Within ωB97M-V//ωB97X-D3(BJ), the gas-phase dissociation BCl2(acac)⁻ → BCl2⁻ + acac (acac: acetylacetonato) (remark: not checked against measurements) is found to have an E$_{diss}$ at 0 K of 5.76 eV.
the gas-phase dissociation LaCp⁺ → La⁺ + Cp was studied in ωB97M-V//ωB97X-D3(BJ) (remark: not checked against measurements; an atom's spin-orbit lowering may be too small), where its E$_{diss}$ at 0 K equals 4.82 eV.
the gas-phase dissociation AsHCl2⁻ → AsCl2 + H⁻ was studied in ωB97M-V//ωB97X-D3(BJ) (remark: not checked against measurements), where its E$_{diss}$ at 0 K equals 3.69 eV.
Within ωB97M-V//ωB97X-D3(BJ), the gas-phase dissociation RuOCl3⁻ → RuOCl2⁻ + Cl (remark: not checked against measurements) is found to have an E$_{diss}$ at 0 K of 3.13 eV.
the gas-phase dissociation AlH2Ph⁺ → AlHPh⁺ + H was studied in ωB97M-V//ωB97X-D3(BJ) (remark: not checked against measurements), where its E$_{diss}$ at 0 K equals 1.11 eV.
Within ωB97M-V//ωB97X-D3(BJ), the gas-phase dissociation IrCp(CO)(OH2)⁺ → Ir(CO)(OH2)⁺ + Cp (remark: not checked against measurements) is found to have an E$_{diss}$ at 0 K of 4.23 eV.
Within ωB97M-V//ωB97X-D3(BJ), the gas-phase dissociation Hf(MeCp)2Me(OMe)⁺ → Hf(MeCp)2(OMe)⁺ + CH3 (remark: not checked against measurements) is found to have an E$_{diss}$ at 0 K of 0.59 eV.
the gas-phase dissociation GaEt2⁻ → GaEt + C2H5⁻ was studied in ωB97M-V//ωB97X-D3(BJ) (remark: not checked against measurements), where its E$_{diss}$ at 0 K equals 2.49 eV.